Task: estimate the G0W0@ωB97X-D3(BJ)//ωB97X-D3(BJ) result for gaseous TeMe(vinyl) (name: methyl(vinyl)tellurium) (remark: not checked against measurements).
Answer: EB of occupied level 2 (numbered from the HOMO, degenerate levels grouped) 10.6 eV, EB of occupied level 3 (numbered from the HOMO, degenerate levels grouped) 10.8 eV, EB of occupied level 4 (numbered from the HOMO, degenerate levels grouped) 11.5 eV, EB of occupied level 5 (numbered from the HOMO, degenerate levels grouped) 14.1 eV, EB of occupied level 6 (numbered from the HOMO, degenerate levels grouped) 14.8 eV and EB of occupied level 7 (numbered from the HOMO, degenerate levels grouped) 14.9 eV

Task: estimate the G0W0@ωB97X-D3(BJ)//ωB97X-D3(BJ) result for gaseous InCl3(AsH3) (name: (arsine)trichloroindium) (remark: not checked against measurements).
Answer: EB of occupied level 2 (numbered from the HOMO, degenerate levels grouped) 11.4 eV, EB of occupied level 3 (numbered from the HOMO, degenerate levels grouped) 12.5 eV, EB of occupied level 4 (numbered from the HOMO, degenerate levels grouped) 12.7 eV, EB of occupied level 5 (numbered from the HOMO, degenerate levels grouped) 15.2 eV, EB of occupied level 6 (numbered from the HOMO, degenerate levels grouped) 15.2 eV and EB of occupied level 7 (numbered from the HOMO, degenerate levels grouped) 22.7 eV

Task: estimate the G0W0@ωB97X-D3(BJ)//ωB97X-D3(BJ) result for gaseous MgCpCl (name: chloro(cyclopentadienyl)magnesium) (remark: not checked against measurements).
Answer: EB of occupied level 2 (numbered from the HOMO, degenerate levels grouped) 11.1 eV, EB of occupied level 3 (numbered from the HOMO, degenerate levels grouped) 12.1 eV, EB of occupied level 4 (numbered from the HOMO, degenerate levels grouped) 13.6 eV, EB of occupied level 5 (numbered from the HOMO, degenerate levels grouped) 14.1 eV, EB of occupied level 6 (numbered from the HOMO, degenerate levels grouped) 14.2 eV and EB of occupied level 7 (numbered from the HOMO, degenerate levels grouped) 18.0 eV

Task: estimate the G0W0@ωB97X-D3(BJ)//ωB97X-D3(BJ) result for gaseous Zn(CH2tBu)Cl (name: chloro(neopentyl)zinc) (remark: not checked against measurements).
Answer: EB of occupied level 2 (numbered from the HOMO, degenerate levels grouped) 11.2 eV, EB of occupied level 3 (numbered from the HOMO, degenerate levels grouped) 11.8 eV, EB of occupied level 4 (numbered from the HOMO, degenerate levels grouped) 12.3 eV, EB of occupied level 5 (numbered from the HOMO, degenerate levels grouped) 12.7 eV, EB of occupied level 6 (numbered from the HOMO, degenerate levels grouped) 13.3 eV and EB of occupied level 7 (numbered from the HOMO, degenerate levels grouped) 14.0 eV

Q: What does G0W0@ωB97X-D3(BJ)//ωB97X-D3(BJ) give for gaseous AlMe3(py) (name: trimethyl(pyridine)aluminium) (remark: not checked against measurements)?
A: The EB of occupied level 2 (numbered from the HOMO, degenerate levels grouped) is 10.6 eV, the EB of occupied level 3 (numbered from the HOMO, degenerate levels grouped) is 10.8 eV, the EB of occupied level 4 (numbered from the HOMO, degenerate levels grouped) is 11.6 eV, the EB of occupied level 5 (numbered from the HOMO, degenerate levels grouped) is 12.6 eV, the EB of occupied level 6 (numbered from the HOMO, degenerate levels grouped) is 13.0 eV and the EB of occupied level 7 (numbered from the HOMO, degenerate levels grouped) is 13.1 eV.

Q: What does G0W0@ωB97X-D3(BJ)//ωB97X-D3(BJ) give for gaseous AlCl2(Me-amd) (name: dichloro(N,N'-dimethylacetamidinato)aluminium) (remark: not checked against measurements)?
A: The EB of occupied level 2 (numbered from the HOMO, degenerate levels grouped) is 10.9 eV, the EB of occupied level 3 (numbered from the HOMO, degenerate levels grouped) is 11.2 eV, the EB of occupied level 4 (numbered from the HOMO, degenerate levels grouped) is 11.3 eV, the EB of occupied level 5 (numbered from the HOMO, degenerate levels grouped) is 11.3 eV, the EB of occupied level 6 (numbered from the HOMO, degenerate levels grouped) is 12.1 eV and the EB of occupied level 7 (numbered from the HOMO, degenerate levels grouped) is 12.2 eV.

Q: What does G0W0@ωB97X-D3(BJ)//ωB97X-D3(BJ) give for gaseous AlF3(thf) (name: trifluoro(tetrahydrofuran)aluminium) (remark: not checked against measurements)?
A: The EB of occupied level 2 (numbered from the HOMO, degenerate levels grouped) is 13.5 eV, the EB of occupied level 3 (numbered from the HOMO, degenerate levels grouped) is 13.7 eV, the EB of occupied level 4 (numbered from the HOMO, degenerate levels grouped) is 14.1 eV, the EB of occupied level 5 (numbered from the HOMO, degenerate levels grouped) is 14.1 eV, the EB of occupied level 6 (numbered from the HOMO, degenerate levels grouped) is 14.2 eV and the EB of occupied level 7 (numbered from the HOMO, degenerate levels grouped) is 14.5 eV.

Task: estimate the G0W0@ωB97X-D3(BJ)//ωB97X-D3(BJ) result for gaseous AlMe2(GeH3) (name: (germyl)dimethylaluminium) (remark: not checked against measurements).
Answer: EB of occupied level 2 (numbered from the HOMO, degenerate levels grouped) 10.4 eV, EB of occupied level 3 (numbered from the HOMO, degenerate levels grouped) 11.8 eV, EB of occupied level 4 (numbered from the HOMO, degenerate levels grouped) 13.2 eV, EB of occupied level 5 (numbered from the HOMO, degenerate levels grouped) 13.9 eV, EB of occupied level 6 (numbered from the HOMO, degenerate levels grouped) 14.2 eV and EB of occupied level 7 (numbered from the HOMO, degenerate levels grouped) 17.8 eV